DFT results

formula; space group; functional; result
KRbMnF5; Pmmm; PBEsol; "G_VRH 7.77 GPa; E_VRH 20.84 GPa; largest normal-mode wavenumber at the simulation cell's Brillouin-zone center 557.4 1/cm; highest spin moment of any atom 3.644 μ_B; Poisson's ratio (Voigt–Reuss–Hill average) 0.341; polycrystalline P-wave velocity 3.171 km s⁻¹"
ScTl5S4; C2/m; rVV10; "G_VRH 13.98 GPa; E_VRH 35.88 GPa; Poisson's ratio (Voigt–Reuss–Hill average) 0.283"
ordered Sr2Mg0.5Zn0.5SbAs; Cm; MACE-MPA-0+D3(BJ) (machine-learned potential); "G_VRH 21.54 GPa; E_VRH 55.03 GPa; largest normal-mode wavenumber at the simulation cell's Brillouin-zone center 258.9 1/cm; alloy formation enthalpy from the Cm parent compounds Sr4MgZnSb4 and Sr4MgZnAs4 8.232 meV atom⁻¹; Poisson's ratio (Voigt–Reuss–Hill average) 0.277; polycrystalline P-wave velocity 3.852 km s⁻¹"
Bi3PS3; P21/m; PBEsol; "G_VRH 27.78 GPa; E_VRH 69.12 GPa; Poisson's ratio (Voigt–Reuss–Hill average) 0.244; polycrystalline P-wave velocity 3.438 km s⁻¹; transverse elastic wave velocity in the polycrystal 2.000 km s⁻¹; ΘD (elastic) 223.7 K"